First-principles data

With r2SCAN meta-GGA, we obtain for MgZr2Cu intermetallic (space group P4mm, No. 99) a density of 5.632 g/cm3, a mean nearest-neighbor separation of 2.863 Å, a lattice constant a of 3.160 Å, a c-axis lattice parameter of 7.980 Å and a mean distance d_avg of the 8 nearest atoms from the Cu site of 2.788 Å.